Relaxed structures from a DFT study of interstitial O near the interface of amorphous HfO2 on amorphous In3GaZn2O8

They can include metastable forms and reference structures, such as a clean host or a free molecule. Learned potentials proposed many of the starting structures, and made any amorphous part.

A periodic cell (Ga10Hf40In30O161Zn20, charge +2), relaxed in r2SCAN:
261
Lattice="11 0 0 0 11 0 0 0 26.6804" pbc="T T T"
O 7.91 0.947 0.019
O 4.353 5.73 0.335
In 1.724 9.252 0.277
O 5.065 0.009 0.541
Ga 0.845 4.08 0.747
O 3.473 8.254 0.738
O 10.513 5.392 0.922
In 9.638 1.828 0.961
Zn 5.037 1.887 1.069
O 0.395 7.789 1.146
O 6.997 5.31 1.439
Zn 6.918 7.407 1.443
O 7.431 9.617 1.486
O 8.858 7.336 1.624
In 9.645 9.38 1.807
O 0.573 2.616 1.922
O 0.72 10.202 1.941
In 1.871 0.95 2.024
O 1.94 5.036 2.008
In 4.843 9.497 1.973
In 3.661 6.492 2.112
Zn 7.206 0.426 2.166
In 8.88 5.248 2.339
O 3.558 2.166 2.408
Ga 0.734 6.451 2.415
O 9.217 0.39 2.486
O 6.39 2.258 2.535
Zn 5.921 4.113 2.452
O 9.118 3.183 2.777
O 5.388 7.603 2.772
O 3.141 10.411 2.981
Zn 3.018 3.79 3.311
O 2.125 7.318 3.314
O 4.596 5.008 3.486
O 5.827 10.705 3.519
O 10.516 5.886 3.676
Zn 4.307 0.885 3.787
In 1.571 9.228 3.757
O 10.289 9.082 3.915
Zn 7.73 2.375 3.973
In 10.98 3.411 3.964
O 0.691 1.29 4.238
O 7.894 5.615 4.245
In 9.962 0.126 4.521
In 5.78 6.566 4.656
In 9.248 7.368 4.668
O 1.859 3.863 4.843
O 7.285 8.072 4.923
O 8.03 0.68 4.993
In 6.665 9.943 5.317
O 3.531 1.389 5.431
O 7.076 3.067 5.702
O 9.811 3.671 5.654
O 3.883 6.886 5.744
Ga 8.112 4.628 5.841
O 1.883 9.178 5.824
In 1.565 1.334 6.18
In 2.634 5.243 6.204
O 4.756 9.718 6.327
O 6.301 5.448 6.35
O 10.73 0.083 6.519
O 9.901 7.957 6.55
Ga 3.415 8.441 6.589
Ga 4.258 0.433 6.83
Zn 5.509 3.57 6.831
In 7.642 1.412 7.021
Zn 0.312 9.202 6.958
O 7.453 10.342 7.23
O 5.559 1.578 7.405
O 8.793 5.338 7.448
O 1.022 5.566 7.431
O 3.836 4.18 7.487
In 10.575 4.017 7.67
O 2.732 0.371 7.833
O 0.875 2.327 7.916
Ga 9.14 7.086 7.932
O 9.116 2.338 8.098
Zn 6.462 6.034 8.142
O 3.002 8.101 8.413
In 10.381 0.609 8.556
O 6.361 4.054 8.77
O 7.548 7.568 8.761
O 0.523 9.751 8.869
Zn 1.396 6.692 8.96
In 7.051 9.66 9.12
O 10.398 7.035 9.282
Zn 5.4 1.28 9.415
Zn 2.114 2.047 9.373
In 2.644 9.954 9.433
In 4.369 4.42 9.547
O 7.277 1.22 9.642
O 4.963 10.344 9.63
In 8.051 3.402 9.737
O 5.357 6.38 9.749
O 10.077 4.274 9.806
O 9.075 10.049 9.765
O 3.991 2.423 9.892
O 2.69 5.632 10.137
Ga 10.529 8.794 10.274
O 10.466 1.232 10.52
In 3.752 7.381 10.562
O 2.273 0.501 10.732
O 1.335 7.905 10.699
Ga 9.813 5.922 10.8
In 6.968 7.037 11.092
In 8.528 0.655 11.192
O 1.659 3.007 11.161
O 8.014 5.272 11.165
O 6.66 9.088 11.212
O 9.187 7.668 11.348
In 10.633 3.055 11.644
O 3.498 9.132 11.599
Ga 5.128 10.117 11.613
O 8.515 2.736 11.745
Zn 0.734 0.358 11.857
In 3.541 1.938 11.948
In 2.063 4.861 12.024
O 4.045 4.076 12.066
O 10.831 9.636 12.088
O 5.396 0.899 12.22
O 10.9 5.258 12.194
O 5.175 6.806 12.434
In 1.486 8.385 12.719
Zn 8.092 4.251 12.917
In 8.862 8.954 12.944
O 7.998 10.847 12.988
O 10.785 1.47 13.17
Ga 4.98 5.136 13.205
O 2.598 0.918 13.545
O 2.142 6.439 13.467
O 6.404 4.138 13.74
O 5.213 9.857 13.664
O 7.58 7.529 13.81
O 1.277 3.772 13.89
Zn 5.742 7.984 13.949
O 10.821 7.457 13.972
Hf 6.321 0.471 14.224
O 9.318 4.545 14.368
Hf 0.191 5.405 14.427
Zn 3.412 10.335 14.399
Zn 9.74 0.726 14.698
Hf 1.219 1.901 14.717
O 9.958 8.284 14.697
O 2.236 8.766 14.668
O 4.351 5.345 14.962
O 5.173 1.98 15.056
O 8.05 0.381 15.4
Hf 3.083 6.957 15.394
O 0.464 10.98 15.428
Zn 8.392 6.859 15.452
O 10.413 2.458 15.644
Hf 5.839 3.935 15.729
O 4.843 7.996 15.659
O 1.584 5.704 15.993
O 2.459 2.405 16.223
O 10.065 5.941 16.217
O 5.795 10.797 16.159
O 7.478 2.789 16.333
O 7.099 5.432 16.299
O 3.076 10.757 16.309
Hf 9.209 3.914 16.437
Hf 1.344 9.732 16.715
Hf 4.327 1.26 16.841
O 7.639 7.974 16.975
Hf 5.788 8.958 17.177
Hf 7.778 0.927 17.324
O 4.692 3.428 17.308
O 2.443 7.831 17.259
O 10.794 8.29 17.429
O 0.093 4.093 17.614
Hf 0.637 6.421 17.702
O 9.479 10.704 17.667
Hf 1.986 3.345 17.908
O 8.625 4.675 18.233
O 5.933 1.291 18.312
O 9.216 2.095 18.251
Hf 7.082 6.058 18.282
Hf 9.025 8.828 18.333
O 5.304 7.395 18.392
O 4.483 9.9 18.521
O 7.205 10.039 18.495
O 1.282 10.669 18.492
O 3.355 1.928 18.674
O 2.171 5.175 18.761
O 0.882 2.135 19.122
Hf 10.47 0.571 19.252
O 6 4.835 19.282
Hf 5.239 3.028 19.43
Hf 3.624 8.156 19.413
Hf 10.043 3.678 19.457
O 10.673 5.878 19.516
O 8.329 7.2 19.462
O 1.503 7.722 19.755
O 9.999 9.494 20.002
Hf 5.888 10.705 20.029
Hf 2.498 0.691 20.087
O 6.824 2.462 20.498
O 4.513 1.04 20.722
O 9.813 1.946 20.721
O 8.712 4.512 20.748
Hf 1.524 5.781 20.67
O 3.636 6.572 20.668
O 2.716 9.723 20.745
O 5.072 9.029 20.903
O 0.634 0.192 21.014
O 0.481 3.99 21.05
O 4.305 3.702 21.138
Hf 9.281 6.364 21.141
Hf 0.702 9.082 21.199
O 7.322 10.659 21.376
O 2.299 1.934 21.719
O 0.092 6.986 21.889
Hf 7.489 3.484 22.006
Hf 0.316 2.143 22.097
O 8.021 7.629 22.09
Hf 4.402 5.495 22.235
O 6.417 5.207 22.387
O 2.261 5.64 22.556
Hf 3.901 9.14 22.605
Hf 4.151 2.148 22.651
Hf 8.204 9.542 22.668
O 1.959 8.567 22.829
O 10.217 9.413 22.804
O 4.204 0.034 23.124
O 8.861 5.379 23.099
O 6.193 2.355 23.265
O 8.892 2.613 23.296
O 4.804 7.375 23.285
O 4.035 4.045 23.627
O 0.607 0.669 23.741
O 0.442 3.246 23.826
Hf 7.263 6.591 23.806
Hf 1.351 6.871 23.842
O 7.277 8.652 24.27
O 8.608 10.924 24.282
Hf 9.732 4.196 24.548
O 3.217 1.833 24.567
Hf 7.512 1.713 24.703
Hf 10.509 10.246 24.702
O 6.133 0.186 24.946
O 10.931 5.905 24.916
O 3.742 9.198 24.869
O 5.757 5.788 24.997
O 2.806 6.301 25.066
Hf 4.126 0.118 25.274
Hf 1.183 1.887 25.285
O 0.586 8.498 25.254
O 8.063 3.501 25.528
O 8.395 6.275 25.516
Hf 3.872 4.304 25.599
Hf 4.486 7.376 25.595
Hf 7.29 9.871 26.066
O 10.844 0.559 26.221
O 10.611 3.121 26.208
O 9.294 9.141 26.233
O 5.319 3.138 26.34
O 2.183 3.505 26.296
Zn 6.778 4.706 26.306
Hf 10.035 7.105 26.359
O 2.388 0.308 26.528
O 6.047 8.284 26.569

A periodic cell (Ga10Hf40In30O161Zn20, charge +2), relaxed in r2SCAN:
261
Lattice="11 0 0 0 11 0 0 0 26.6804" pbc="T T T"
O 4.37 5.724 0.321
In 1.74 9.242 0.291
O 5.097 10.975 0.503
Ga 0.822 4.069 0.748
O 3.491 8.242 0.725
In 9.61 1.817 0.949
O 10.501 5.377 0.895
Zn 5.079 1.844 1.08
O 0.415 7.757 1.119
O 7.007 5.266 1.406
Zn 6.903 7.359 1.426
O 8.852 7.32 1.544
O 7.441 9.656 1.479
In 9.629 9.368 1.8
O 0.567 2.597 1.902
O 0.716 10.178 1.931
In 1.861 0.939 2.038
O 1.939 5.026 1.994
In 4.869 9.484 1.968
In 3.67 6.478 2.105
Zn 7.236 0.38 2.339
In 8.883 5.252 2.326
O 3.568 2.141 2.403
Ga 0.747 6.444 2.413
O 9.251 0.389 2.479
O 6.417 2.236 2.517
Zn 5.933 4.091 2.46
O 9.136 3.187 2.749
O 5.398 7.583 2.763
O 3.142 10.39 2.952
Zn 3.03 3.772 3.305
O 2.137 7.313 3.301
O 4.601 4.995 3.468
O 5.798 10.666 3.564
O 10.516 5.891 3.66
Zn 4.283 0.858 3.802
In 1.576 9.217 3.755
O 10.286 9.06 3.898
Zn 7.765 2.416 3.954
In 10.983 3.395 3.963
O 0.712 1.27 4.227
O 7.896 5.615 4.219
In 9.977 0.107 4.513
In 5.777 6.56 4.663
In 9.253 7.355 4.687
O 1.859 3.862 4.824
O 8.032 0.665 4.933
O 7.293 8.068 4.908
O 3.532 1.363 5.45
In 6.663 9.921 5.352
O 7.055 3.078 5.648
O 9.788 3.636 5.634
O 3.869 6.872 5.735
Ga 8.087 4.637 5.831
O 1.895 9.182 5.819
In 1.565 1.312 6.19
In 2.618 5.228 6.217
O 6.321 5.466 6.348
O 4.767 9.697 6.375
O 10.731 0.071 6.508
O 9.91 7.968 6.555
Ga 3.415 8.422 6.599
Zn 5.498 3.57 6.837
Ga 4.27 0.423 6.859
In 7.655 1.439 6.93
Zn 0.335 9.195 6.968
O 7.507 10.367 7.222
O 5.593 1.558 7.4
O 8.819 5.346 7.414
O 1.004 5.541 7.441
O 3.817 4.172 7.494
In 10.545 3.995 7.664
O 2.733 0.372 7.845
O 0.855 2.314 7.914
Ga 9.154 7.081 7.932
O 9.075 2.324 8.098
Zn 6.468 6.026 8.146
O 2.979 8.081 8.412
In 10.327 0.581 8.541
O 6.377 4.045 8.791
O 7.56 7.568 8.759
O 0.536 9.746 8.871
Zn 1.41 6.669 8.969
In 7.061 9.676 9.102
Zn 2.144 2.037 9.331
O 10.412 7.014 9.286
Zn 5.453 1.32 9.392
In 2.658 9.935 9.44
In 4.371 4.444 9.528
O 4.98 10.391 9.583
O 5.343 6.403 9.744
O 9.087 10.024 9.738
O 7.305 1.19 9.777
In 8.018 3.319 9.81
O 10.022 4.247 9.812
O 4.015 2.439 9.873
O 2.688 5.619 10.178
Ga 10.527 8.776 10.253
O 10.438 1.222 10.489
In 3.732 7.372 10.629
O 2.318 0.516 10.711
O 1.347 7.904 10.736
Ga 9.78 5.899 10.795
In 6.981 7.059 11.053
O 1.674 3.003 11.171
O 7.987 5.254 11.226
O 6.647 9.109 11.182
In 8.58 0.538 11.284
O 9.163 7.648 11.323
Ga 5.145 10.161 11.542
In 10.634 3.034 11.591
O 3.535 9.179 11.571
Zn 0.761 0.341 11.771
In 3.576 1.936 11.906
O 8.525 2.693 11.859
O 10.817 9.654 12.048
O 4.09 4.054 12.089
In 2.079 4.825 12.062
O 5.474 0.929 12.22
O 10.87 5.234 12.195
O 5.154 6.813 12.422
In 1.34 8.325 12.783
Zn 8.143 4.25 12.987
O 10.848 1.452 13.092
In 9.112 8.719 13.111
O 8.182 10.675 13.122
Ga 5.011 5.143 13.199
O 2.17 6.436 13.45
O 2.657 0.981 13.542
O 5.204 9.927 13.664
O 7.544 7.571 13.82
Zn 5.688 8.091 13.821
O 6.485 4.332 13.9
O 1.217 3.86 13.964
O 10.652 7.537 13.96
Hf 6.337 0.515 14.196
Hf 0.134 5.629 14.344
Zn 3.37 10.345 14.302
Zn 9.737 0.552 14.531
Hf 1.2 1.956 14.611
O 9.322 4.659 14.554
O 2.269 8.749 14.646
O 4.248 5.295 14.911
O 5.176 2.009 15.09
Hf 3.113 6.963 15.34
O 0.456 10.845 15.288
O 8.023 0.653 15.378
Zn 7.558 6.769 15.476
O 10.408 2.21 15.581
O 4.877 7.998 15.632
Hf 5.713 3.961 15.807
O 1.54 5.879 16.004
O 2.412 2.3 16.22
O 5.839 10.854 16.159
O 3.139 10.691 16.264
O 7.447 2.981 16.432
Hf 9.384 3.618 16.356
O 10.355 5.958 16.476
O 6.481 5.652 16.572
Hf 1.351 9.779 16.654
Hf 4.269 1.244 16.836
O 7.495 8.175 16.939
O 9.078 6.223 16.974
Hf 5.665 9.086 17.155
Hf 7.716 0.983 17.322
O 2.542 7.915 17.321
O 4.49 3.491 17.358
O 10.817 8.383 17.393
O 0.121 3.904 17.57
O 9.404 10.772 17.664
Hf 0.891 6.646 17.839
Hf 2.05 3.335 17.88
O 8.668 5.088 17.86
O 9.175 2.225 18.216
O 5.879 1.361 18.275
Hf 8.986 8.851 18.27
O 1.24 10.746 18.444
Hf 6.783 6.236 18.469
O 5.239 7.533 18.49
O 7.158 10.12 18.531
O 4.421 10.028 18.561
O 3.327 1.883 18.674
O 2.182 5.17 18.794
Hf 10.456 0.585 19.231
O 0.912 2.175 19.199
O 5.964 4.816 19.388
Hf 5.165 3.002 19.468
Hf 10.204 3.692 19.464
O 10.708 5.875 19.473
O 8.278 7.271 19.46
Hf 3.57 8.28 19.476
O 1.479 7.737 19.722
O 9.987 9.515 19.943
Hf 2.455 0.729 20.12
Hf 5.893 10.783 20.069
O 6.781 2.406 20.474
O 8.624 4.526 20.459
O 4.474 1.104 20.736
O 9.797 1.994 20.686
Hf 1.533 5.788 20.718
O 3.604 6.646 20.702
O 2.651 9.756 20.765
O 5.04 9.11 20.925
O 0.568 0.199 21.015
O 4.215 3.725 21.139
O 0.445 4.024 21.099
Hf 9.274 6.332 21.075
Hf 0.638 9.102 21.224
O 7.307 10.664 21.428
O 2.25 1.936 21.765
O 0.082 6.985 21.842
Hf 7.552 3.468 21.926
Hf 0.255 2.116 22.148
O 8.052 7.591 22.079
Hf 4.409 5.51 22.241
O 6.424 5.178 22.342
O 2.26 5.632 22.58
Hf 3.879 9.15 22.639
Hf 4.133 2.177 22.67
Hf 8.187 9.506 22.683
O 1.938 8.566 22.822
O 10.212 9.394 22.794
O 8.878 5.268 22.937
O 4.163 0.056 23.122
O 6.216 2.373 23.185
O 8.949 2.572 23.224
O 4.793 7.373 23.271
O 4.06 4.068 23.64
O 0.582 0.665 23.739
O 0.454 3.248 23.834
Hf 7.286 6.547 23.775
Hf 1.368 6.876 23.873
O 7.263 8.606 24.266
O 8.614 10.892 24.25
Hf 9.726 4.213 24.533
Hf 7.53 1.687 24.629
O 3.216 1.859 24.581
Hf 10.499 10.229 24.72
O 6.13 0.189 24.896
O 10.95 5.891 24.895
O 3.76 9.198 24.856
O 5.787 5.798 24.984
O 2.814 6.311 25.081
Hf 4.125 0.128 25.273
Hf 1.17 1.882 25.293
O 0.59 8.489 25.254
O 8.018 3.506 25.408
O 8.474 6.186 25.395
Hf 3.846 4.296 25.613
Hf 4.52 7.375 25.594
Hf 7.274 9.902 26.092
O 10.847 0.537 26.219
O 10.572 3.104 26.186
O 9.28 9.125 26.208
O 2.151 3.507 26.287
Zn 6.74 4.637 26.293
O 5.282 3.126 26.354
Hf 10.039 7.1 26.353
O 2.391 0.299 26.517
O 7.934 0.967 26.602
O 6.054 8.284 26.577

A periodic cell (Ga10Hf40In30O161Zn20, charge +2), relaxed in r2SCAN:
261
Lattice="11 0 0 0 11 0 0 0 26.6804" pbc="T T T"
O 4.373 5.715 0.323
In 1.744 9.24 0.288
O 5.097 10.971 0.508
Ga 0.839 4.065 0.744
O 3.495 8.239 0.728
In 9.623 1.813 0.95
O 10.513 5.373 0.901
Zn 5.075 1.844 1.07
O 0.42 7.758 1.125
O 7.005 5.267 1.413
Zn 6.913 7.362 1.424
O 7.439 9.636 1.479
O 8.862 7.316 1.569
In 9.634 9.368 1.798
O 0.575 2.599 1.907
O 0.722 10.179 1.93
In 1.866 0.935 2.04
O 1.945 5.021 1.997
In 4.873 9.482 1.972
In 3.67 6.474 2.101
Zn 7.231 0.381 2.298
In 8.885 5.24 2.32
O 3.57 2.139 2.398
Ga 0.747 6.437 2.411
O 9.247 0.385 2.482
O 6.406 2.232 2.523
Zn 5.931 4.088 2.458
O 9.13 3.176 2.748
O 5.398 7.579 2.761
O 3.147 10.387 2.958
Zn 3.028 3.767 3.299
O 2.137 7.303 3.307
O 4.597 4.991 3.471
O 5.811 10.666 3.562
O 10.522 5.875 3.662
In 1.578 9.212 3.749
Zn 4.299 0.861 3.791
O 10.292 9.061 3.896
Zn 7.759 2.391 3.955
In 10.98 3.396 3.953
O 0.712 1.269 4.221
O 7.896 5.612 4.212
In 9.977 0.108 4.509
In 5.777 6.559 4.65
In 9.251 7.351 4.663
O 1.86 3.839 4.828
O 7.292 8.063 4.916
O 8.035 0.658 4.956
O 3.536 1.368 5.438
In 6.67 9.92 5.354
O 7.048 3.066 5.65
O 9.783 3.634 5.626
O 3.872 6.873 5.739
Ga 8.079 4.628 5.817
O 1.892 9.18 5.817
In 1.568 1.339 6.176
In 2.62 5.226 6.194
O 6.306 5.455 6.328
O 4.766 9.699 6.372
O 10.736 0.086 6.503
O 9.896 7.98 6.533
Ga 3.414 8.426 6.59
Ga 4.266 0.426 6.843
Zn 5.488 3.564 6.821
Zn 0.319 9.206 6.945
In 7.637 1.435 6.951
O 7.483 10.364 7.245
O 5.575 1.555 7.422
O 8.807 5.351 7.397
O 1.003 5.543 7.413
O 3.803 4.156 7.479
In 10.541 4.002 7.644
O 2.738 0.382 7.846
O 0.855 2.321 7.911
Ga 9.135 7.09 7.902
O 9.072 2.333 8.09
Zn 6.45 6.039 8.115
O 2.98 8.092 8.411
In 10.332 0.606 8.531
O 7.54 7.569 8.738
O 6.364 4.075 8.775
Zn 1.398 6.672 8.934
O 0.513 9.76 8.854
In 7.056 9.659 9.126
O 10.412 7.027 9.239
Zn 2.133 2.04 9.342
Zn 5.413 1.28 9.414
In 2.635 9.947 9.425
In 4.361 4.429 9.506
O 5.324 6.407 9.725
O 4.981 10.342 9.651
O 7.272 1.266 9.767
In 8.01 3.366 9.789
O 10.014 4.261 9.782
O 9.063 10.066 9.76
O 4.003 2.433 9.899
O 2.684 5.618 10.146
Ga 10.514 8.788 10.225
O 10.438 1.251 10.482
In 3.717 7.379 10.584
O 2.292 0.499 10.723
Ga 9.771 5.913 10.743
O 1.333 7.911 10.695
In 6.928 7.023 11.051
O 1.668 2.999 11.156
O 7.988 5.264 11.223
O 9.136 7.657 11.235
O 6.681 9.09 11.243
In 8.555 0.644 11.257
In 10.639 3.053 11.598
O 3.494 9.139 11.617
Ga 5.136 10.113 11.621
Zn 0.723 0.354 11.785
In 3.549 1.924 11.937
O 8.538 2.755 11.853
In 2.087 4.834 12.026
O 10.795 9.645 12.035
O 4.058 4.054 12.126
O 10.888 5.25 12.122
O 5.426 0.907 12.246
O 5.16 6.804 12.444
In 1.443 8.423 12.71
In 8.874 8.859 12.895
Zn 8.118 4.286 13.004
O 10.81 1.453 13.114
O 8.104 10.809 13.084
Ga 4.976 5.147 13.241
O 2.1 6.469 13.443
O 2.623 0.946 13.565
O 10.459 7.516 13.656
O 5.197 9.873 13.665
O 1.195 3.837 13.914
O 6.441 4.265 13.871
O 7.575 7.62 13.886
Zn 5.719 8.007 13.951
Hf 6.304 0.503 14.222
Hf 0.167 5.608 14.239
Zn 3.384 10.328 14.374
Zn 9.711 0.623 14.604
O 9.339 4.74 14.575
Hf 1.17 1.94 14.652
O 2.188 8.752 14.668
O 4.24 5.339 14.971
O 5.206 2.03 15.106
O 10.266 7.391 15.116
O 0.423 10.889 15.348
O 7.999 0.574 15.425
Hf 3.027 6.969 15.411
Zn 8.226 6.812 15.506
O 10.391 2.314 15.614
O 4.785 8.01 15.67
Hf 5.772 4.014 15.824
O 1.345 5.875 15.973
O 5.751 10.802 16.123
O 2.417 2.352 16.206
O 3.068 10.723 16.295
O 7.469 2.956 16.449
Hf 9.345 3.737 16.413
O 6.818 5.623 16.408
Hf 1.31 9.75 16.68
Hf 4.273 1.256 16.817
O 7.57 8.098 16.99
O 9.53 5.901 17.107
Hf 5.723 9.038 17.154
O 4.502 3.508 17.338
O 2.466 7.838 17.306
Hf 7.763 1.008 17.356
O 10.796 8.335 17.488
O 0.163 4.072 17.583
O 9.445 10.775 17.688
Hf 0.703 6.512 17.844
Hf 2.082 3.358 17.885
O 8.824 5.009 18.063
O 9.221 2.227 18.237
O 5.893 1.35 18.252
Hf 6.934 6.237 18.329
Hf 8.998 8.87 18.333
O 5.277 7.456 18.438
O 4.452 9.949 18.537
O 7.176 10.123 18.508
O 1.26 10.714 18.468
O 3.351 1.886 18.664
O 2.195 5.2 18.783
O 0.917 2.184 19.142
Hf 10.488 0.595 19.248
O 6.098 4.777 19.214
Hf 5.225 3.021 19.436
Hf 3.583 8.204 19.431
Hf 10.208 3.694 19.48
O 8.329 7.254 19.479
O 10.718 5.848 19.575
O 1.475 7.705 19.733
O 9.989 9.539 19.998
Hf 2.493 0.7 20.101
Hf 5.891 10.735 20.056
O 6.813 2.411 20.475
O 8.677 4.497 20.563
O 4.501 1.067 20.723
O 9.839 1.974 20.708
Hf 1.56 5.78 20.727
O 3.634 6.617 20.698
O 2.687 9.719 20.735
O 5.064 9.062 20.906
O 0.627 0.195 21.018
O 4.288 3.731 21.115
O 0.508 3.99 21.101
Hf 9.282 6.325 21.131
Hf 0.671 9.088 21.217
O 7.312 10.649 21.409
O 2.296 1.933 21.737
O 0.099 6.975 21.89
Hf 7.547 3.459 21.95
Hf 0.309 2.112 22.143
O 8.049 7.6 22.093
O 6.442 5.182 22.342
Hf 4.43 5.503 22.254
O 2.287 5.638 22.59
Hf 3.903 9.133 22.616
Hf 4.161 2.155 22.654
Hf 8.209 9.516 22.678
O 1.961 8.564 22.82
O 10.232 9.396 22.801
O 8.88 5.299 23.001
O 4.191 0.036 23.111
O 6.222 2.357 23.207
O 8.945 2.581 23.25
O 4.827 7.37 23.275
O 4.064 4.044 23.625
O 0.615 0.656 23.744
O 0.468 3.238 23.84
Hf 7.283 6.562 23.793
Hf 1.365 6.878 23.869
O 7.288 8.622 24.27
O 8.629 10.902 24.255
Hf 9.742 4.194 24.542
O 3.233 1.838 24.566
Hf 7.537 1.687 24.655
Hf 10.514 10.23 24.717
O 6.142 0.18 24.907
O 10.948 5.891 24.903
O 3.764 9.187 24.852
O 5.775 5.775 24.978
O 2.818 6.301 25.077
Hf 4.137 0.112 25.265
Hf 1.193 1.872 25.298
O 0.6 8.488 25.254
O 8.448 6.213 25.442
O 8.046 3.496 25.451
Hf 3.868 4.29 25.602
Hf 4.514 7.367 25.596
Hf 7.285 9.886 26.087
O 10.857 0.538 26.223
O 10.598 3.1 26.194
O 9.294 9.127 26.218
O 5.303 3.118 26.342
O 2.176 3.497 26.291
Zn 6.758 4.648 26.294
Hf 10.042 7.096 26.358
O 2.402 0.295 26.515
O 7.936 0.953 26.626
O 6.064 8.267 26.564
